At the r2SCAN+rVV10 level, F2 adsorbed on low-cristobalite SiO2(101) with a surface Si–CH3 density of 4.9 nm⁻² (coverage 0.61 per nm², reacted: split into CH3F (with CH3 from the surface, unbound) and F (on Si), 1 F-F bond opened) (remark: not checked against measurements; other products may be lower) shows an adsorption energy of the reacted state relative to the gas-phase molecule (negative if exothermic) of -6.41 eV.
According to rev-vdW-DF2//r2SCAN+rVV10, ClF3 on the 2×1 Si(100) surface, each dimer half NH2- and half H-terminated, with the NH2 ends all on one side of the row (coverage 0.85 per nm², reacted: split into Cl (on Si) and 3 × F (on Si), 3 Cl-F bonds opened) (remark: not checked against measurements; other products may be lower) has an adsorption energy of the reacted state relative to the gas-phase molecule (negative if exothermic) of -10.40 eV.